DFT results

When TaNb3AsBi3 [Pmm2] (+2.4% [010] uniaxial strain, lateral dimensions fixed) is calculated with HISS, the computed energy gap is 0.00 eV.

We ran HSEsol on LaRh2ZnIn2 [Cccm] and found that its computed energy gap is 0.00 eV.

We ran GGA-PBEsol on SrCu2O2 [I41/amd] and found that its computed energy gap is 1.76 eV. As measured, it has an optical gap of 3.3 eV (tetragonal, direct, approximate).

When In3Al4P7 [R3m] (+3.6% [1-100] uniaxial strain, lateral dimensions fixed) is calculated with HSE06 hybrid DFT, the computed energy gap is 1.96 eV.

We ran HSE06 hybrid DFT on W5Ta4 [C2/m] (in the W5Mo4 lattice) and found that its computed energy gap is 0.00 eV.

When Ni2AuSn [I4/mmm] is calculated with MS-B86bl, the computed energy gap is 0.00 eV.

When ZnAl4As4S [R3m] is calculated with GAM, the computed energy gap is 1.44 eV.

We ran GGA-PBEsol on TiMoAl [P63/mmc] (in the TiNbAl lattice) and found that its computed energy gap is 0.00 eV.

When NbSiP [P4/nmm] (sheared by +3% between the [001] and [110] axes) is calculated with HSE06 hybrid DFT, the computed energy gap is 0.00 eV.

We ran HSE06 hybrid DFT on GeSbTe3 [P21/m] (at a pressure of 2 GPa) and found that its computed energy gap is 0.00 eV.

We ran HISS+SOC on ordered In0.75Ga0.25Se0.25S0.75 [Pm] (under biaxial strain of -2% in the (001) plane) and found that its computed energy gap is 2.94 eV.

We ran N12-SX on RbPtO6I [P312] (under biaxial strain of +1.6% in the (11-20) plane) and found that its computed energy gap is 3.84 eV.

When Pt2CuLi [Fm-3m] is calculated with HSEsol, the computed energy gap is 0.00 eV.

We ran mBEEF on ordered CdSiP0.5Sb0.5As [C2] (+2% [010] uniaxial strain) and found that its computed energy gap is 1.03 eV.

When SrPtO3 [Imma] is calculated with AM05 (remark: doubtful: the gap is so narrow that the bands may be crossed or inverted), the computed energy gap is 0.13 eV.

When LaRh2Zn2B [P4/mmm] is calculated with r2SCAN meta-GGA, the computed energy gap is 0.00 eV.